Within r2SCAN+U, Cu3O2Rb in P-3m1 is found to have a crystal density of 4.42 g/cm^3 and a signed distance to the hull of all other phases (positive above) of 0 meV/atom.

Within r2SCAN+rVV10, La3Mg2N4 in R-3m is found to have a crystal density of 5.97 g/cm^3, a signed distance to the hull of all other phases (positive above) of 32 meV/atom, an E_coh of 5.24 eV atom⁻¹ and a density of states at the Fermi level of 0.12 per eV per atom.

B-type dysprosium disilicate was studied in r2SCAN meta-GGA, where its crystal density equals 6.26 g/cm^3 and its signed distance to the hull of all other phases (positive above) equals -17 meV/atom. Experimentally, it has a density of 6.06 g/cm³ (type B (triclinic), powder, 293 K, pycnometer).

BeCr2S4 in Fd-3m was studied in r2SCAN meta-GGA, where its crystal density equals 3.53 g/cm^3, its signed distance to the hull of all other phases (positive above) equals -9 meV/atom and its E_coh equals 4.33 eV atom⁻¹.

CaPbZr2O6 in Pmc21 was studied in r2SCAN meta-GGA, where its crystal density equals 6.42 g/cm^3 and its E_coh equals 6.48 eV atom⁻¹.

Within r2SCAN+rVV10, CuSbTe2 in R-3m is found to have a crystal density of 6.56 g/cm^3, a signed distance to the hull of all other phases (positive above) of 36 meV/atom and an E_coh of 3.05 eV atom⁻¹.

Cr2Ga3La3O12 in Ia-3d was studied in r2SCAN+U, where its crystal density equals 6.03 g/cm^3 and its signed distance to the hull of all other phases (positive above) equals 7 meV/atom.

Within r2SCAN meta-GGA, silica (SiO2) in Fddd (no spin) is found to have a crystal density of 2.99 g/cm^3 and an E_coh of 6.34 eV atom⁻¹. Experimentally, SiO2 (hexagonal) has a density of 2650 kg/m³ (298 K). Experimentally, SiO2 (α) has a cohesive energy of 1851 kJ/mol (0 K, from formation enthalpies).

Co3O6Y in C2/m was studied in r2SCAN meta-GGA, where its crystal density equals 5.60 g/cm^3, its signed distance to the hull of all other phases (positive above) equals 5 meV/atom and its E_coh equals 5.50 eV atom⁻¹.

BiInO2 in R-3m was studied in r2SCAN+rVV10, where its crystal density equals 8.89 g/cm^3, its signed distance to the hull of all other phases (positive above) equals 60 meV/atom, its E_coh equals 4.14 eV atom⁻¹ and its density of states at the Fermi level equals 0.13 per eV per atom.

Ag2LuPd2 in Cmmm was studied in DFT (PBEsol), where its crystal density equals 11.92 g/cm^3, its signed distance to the hull of all other phases (positive above) equals 4 meV/atom and its density of states at the Fermi level equals 0.16 per eV per atom.

GeN4Si2 in R-3 was studied in r2SCAN meta-GGA, where its crystal density equals 3.98 g/cm^3, its signed distance to the hull of all other phases (positive above) equals -5 meV/atom and its E_coh equals 5.52 eV atom⁻¹.

Mg6As3P in P-3m1 was studied in r2SCAN+rVV10, where its crystal density equals 3.24 g/cm^3, its signed distance to the hull of all other phases (positive above) equals 25 meV/atom and its E_coh equals 3.13 eV atom⁻¹.

Within r2SCAN+rVV10, SbSe3Sn in P21/m is found to have a crystal density of 5.69 g/cm^3, a signed distance to the hull of all other phases (positive above) of 64 meV/atom, an E_coh of 3.18 eV atom⁻¹ and a density of states at the Fermi level of 0.44 per eV per atom.

Within r2SCAN+rVV10, AsSTh in P4/nmm is found to have a crystal density of 8.41 g/cm^3, a signed distance to the hull of all other phases (positive above) of 19 meV/atom, an E_coh of 5.95 eV atom⁻¹ and a density of states at the Fermi level of 0.33 per eV per atom.

Within r2SCAN+U, Rb3NiO3 in P21/c is found to have a crystal density of 4.31 g/cm^3 and a signed distance to the hull of all other phases (positive above) of 16 meV/atom.

Within r2SCAN+rVV10, KLi2Al3AsP3 in Imm2 is found to have a crystal density of 2.51 g/cm^3, a signed distance to the hull of all other phases (positive above) of 88 meV/atom and an E_coh of 3.61 eV atom⁻¹.

Bi6O12Pb in P-1 was studied in r2SCAN meta-GGA, where its crystal density equals 9.35 g/cm^3 and its E_coh equals 3.81 eV atom⁻¹.

CsO8SmW2 in C2/c was studied in r2SCAN+rVV10, where its crystal density equals 7.77 g/cm^3 and its signed distance to the hull of all other phases (positive above) equals -32 meV/atom.

Within r2SCAN+rVV10, alpha-lanthanum sulfide is found to have a crystal density of 4.98 g/cm^3, a signed distance to the hull of all other phases (positive above) of -77 meV/atom and an E_coh of 6.06 eV atom⁻¹. Experiment gives it a density of 4.9 g/cm³ (α, pycnometry). Experiment gives La2S3 (phase not stated) a cohesive energy of 6.04 eV per atom (heats of formation).

Br4F10H4Si3Y4 in P-1 was studied in r2SCAN meta-GGA, where its crystal density equals 3.57 g/cm^3, its signed distance to the hull of all other phases (positive above) equals 67 meV/atom and its E_coh equals 4.81 eV atom⁻¹.

Within r2SCAN meta-GGA, Hg2KMo2NbSe4Te2 in Cm is found to have a crystal density of 7.16 g/cm^3, a signed distance to the hull of all other phases (positive above) of 45 meV/atom and an E_coh of 3.51 eV atom⁻¹.

Within r2SCAN meta-GGA, Bi2Ca3O6 in P21/c is found to have a crystal density of 5.60 g/cm^3, a signed distance to the hull of all other phases (positive above) of 127 meV/atom and an E_coh of 4.75 eV atom⁻¹.

TaW6 in R-3m was studied in r2SCAN+D4, where its crystal density equals 18.98 g/cm^3, its signed distance to the hull of all other phases (positive above) equals 2 meV/atom and its density of states at the Fermi level equals 0.35 per eV per atom.

Tl6UO12 in R-3 was studied in r2SCAN meta-GGA, where its crystal density equals 10.18 g/cm^3, its signed distance to the hull of all other phases (positive above) equals 5 meV/atom and its E_coh equals 4.03 eV atom⁻¹.

Within r2SCAN meta-GGA, Ga2Y in P6/mmm is found to have a crystal density of 6.07 g/cm^3, a signed distance to the hull of all other phases (positive above) of -61 meV/atom, an E_coh of 4.04 eV atom⁻¹ and a density of states at the Fermi level of 0.36 per eV per atom.

potassium triniobate (KNb3O8) in Cmcm was studied in r2SCAN+rVV10, where its crystal density equals 4.14 g/cm^3, its signed distance to the hull of all other phases (positive above) equals 18 meV/atom and its E_coh equals 6.55 eV atom⁻¹.

CuMgP7 in P213 was studied in r2SCAN meta-GGA, where its crystal density equals 2.87 g/cm^3, its signed distance to the hull of all other phases (positive above) equals 92 meV/atom and its E_coh equals 3.46 eV atom⁻¹.

Within r2SCAN meta-GGA, Se2SnY3 in C2/c is found to have a crystal density of 5.74 g/cm^3, a signed distance to the hull of all other phases (positive above) of -3 meV/atom, an E_coh of 5.13 eV atom⁻¹ and a density of states at the Fermi level of 0.28 per eV per atom.

Ag3AuLa4Te8 in P1 was studied in r2SCAN meta-GGA, where its crystal density equals 7.19 g/cm^3, its signed distance to the hull of all other phases (positive above) equals 16 meV/atom and its E_coh equals 4.09 eV atom⁻¹.

NbMnB4 in Immm was studied in r2SCAN meta-GGA, where its crystal density equals 5.94 g/cm^3, its signed distance to the hull of all other phases (positive above) equals 68 meV/atom, its E_coh equals 6.24 eV atom⁻¹ and its density of states at the Fermi level equals 0.26 per eV per atom.

Within optB86b-vdW, Bi2Mg in I4/mmm is found to have a crystal density of 8.65 g/cm^3 and a density of states at the Fermi level of 0.483 per eV per atom.